Simulation summary

With G0W0 from r2SCAN, we obtain for Ag2Zn3 (space group C2/m) a hot-electron lifetime at 2 eV (G0W0) of 22.2 fs, an electron inelastic mean free path λ at 2 eV in the G0W0 approximation of 24.4 nm, an electron inelastic mean free path λ at 5 eV in the G0W0 approximation of 5.56 nm, a τ$_{h}$ at 2 eV (G₀W₀) of 16.1 fs and an inelastic scattering length of holes at 2 eV in the G0W0 approximation of 18.3 nm.
With r2SCAN+rVV10, we obtain for Ca1 N2 Ti1 (space group P4/nmm, #129) a density of 3.61 g/cm³, an E$_{hull}$ (compound itself excluded from the hull) of -85 meV atom⁻¹ and an atomization energy per atom of 5.88 eV per atom.
With Boltzmann equation in the hybrid HSE06, we obtain for Cr2 O6 U1 (space group P$\bar{3}$1m, #162) an off-diagonal share of the lattice thermal conductivity at 300 K in an HSE06 BTE calculation of 1.00 % and a mean fractional phonon linewidth ⟨Γ/ω⟩ at T = 300 K from HSE06 of 0.8 %.
Calculations on a (101)-oriented As1 Li1 Mg1 O4 surface (space group Pnma, #62) with r2SCAN+U yield an E$_{vac}$ − E$_{VBM}$ of 6.17 eV.
With Boltzmann equation in r2SCAN+rVV10, we obtain for Ag1 Ga1 Mg2 Te4 (space group Pmn2$_{1}$, #31) (temperature: 300) a directionally averaged lattice thermal conductivity κ$_{L}$ at 300 K from the r2SCAN phonon BTE of 1.99 W m⁻¹ K⁻¹, a lowest directional κ$_{L}$ at 300 K (r2SCAN+vdW) of 1.84 W m⁻¹ K⁻¹, a lattice thermal conductivity anisotropy κ$_{max}$/κ$_{min}$ at 300 K (dispersion-corrected r2SCAN) of 1.18, a r2SCAN+vdW average phonon linewidth-to-frequency ratio at 300 K of 1.7 % and a r2SCAN BTE coherent share of κ$_{lat}$ at 300 K of 4.22 %.
Calculations on C8 Ta1 Ti7 (space group Fm$\bar{3}$m, #225) with the bands' velocities (r2SCAN, with PBEsol's spin-orbit correction) yield a plasma frequency (r2SCAN, with any SOC correction) of 4.44 eV.
Calculations on Ca4 Cr1 N4 (space group Pnma, #62) with HSE06 hybrid DFT yield a Λ$_{50}$ at 300 K (phonon BTE, HSE06) of 48.2 nm, a mean lattice contribution to the thermal conductivity at 300 K with all elements monoisotopic (Boltzmann equation, HSE06) of 3.59 W m⁻¹ K⁻¹ and a four-phonon scattering fraction for heat-carrying phonons at 300 K (BTE, HSE06) of 11.2 %.
With HSE06 hybrid DFT, we obtain for ferroelectric perovskite CdTiO$_{3}$ (space group Pna2$_{1}$, #33) an E$_{form}$ of -2.35 eV per atom. As measured, CdTiO3 (α) has a formation enthalpy of -294.42 kcal/mol (298 K).
Calculations on Mg3WO6 (space group P21/c) with r2SCAN meta-GGA yield a density of 5.74 g/cm³, an E$_{hull}$ (compound itself excluded from the hull) of 62 meV atom⁻¹ and an atomization energy per atom of 5.73 eV per atom.
With r2SCAN meta-GGA, we obtain for Ag3 Au2 Ba3 (space group Cmcm, #63) an E$_{form}$ of -0.51 eV per atom.
With r2SCAN meta-GGA, we obtain for BaIn5 (space group P6/mmm) a density of 6.65 g/cm³, an E$_{hull}$ (compound itself excluded from the hull) of 79 meV atom⁻¹, an atomization energy per atom of 2.69 eV per atom and a N(E$_{F}$) of 0.52 per eV per atom.
With r2SCAN+rVV10, we obtain for Ga1 Nb1 Zn2 (space group P4/mmm, #123) a bulk modulus B of 145 GPa.
With r2SCAN+rVV10, we obtain for Li1 Na1 Se1 (space group Pnma, #62) a lattice thermal conductivity along the a axis at 300 K from the Boltzmann transport equation with r2SCAN of 3.46 W m⁻¹ K⁻¹, a lattice thermal conductivity along the b axis at 300 K (BTE, r2SCAN) of 4.01 W m⁻¹ K⁻¹, a c-axis κ$_{lat}$ at 300 K from first-principles Boltzmann transport (r²SCAN) of 3.30 W m⁻¹ K⁻¹, a MFP below which phonons contribute 50% of κ$_{lat}$ at 300 K (r²SCAN, BTE) of 14.7 nm, an isotopically pure average lattice thermal conductivity at 300 K (r2SCAN, BTE) of 3.76 W m⁻¹ K⁻¹ and a r2SCAN BTE 4ph share of heat-carrying phonon scattering at T = 300 K of 15.5 %.
Calculations on Cu3 Sb4 Y3 (space group I$\bar{4}$3d, #220) with r2SCAN meta-GGA yield a max. thickness-shear k² of 3.7 %, a largest thin-film transverse piezoelectric coefficient e31,f of 0.80 C/m2 and a max. harvester FoM e$_{31}$,f²/ε of 2.3 GPa.
With r2SCAN meta-GGA, we obtain for Au7 Pd1 (space group Fm$\bar{3}$m, #225) a density of 17.95 g/cm³, an E$_{hull}$ (compound itself excluded from the hull) of 3 meV atom⁻¹, an atomization energy per atom of 3.55 eV per atom and a N(E$_{F}$) of 0.28 per eV per atom.
With r2SCAN with the coupling to phonons, we obtain for Ga3 Nd2 Zn2 (space group Cmcm, #63) (spin-orbit: if heavy) an electronic heat capacity coefficient calculated with r2SCAN, after any correction for spin-orbit interaction of 12.12 mJ/(mol K²).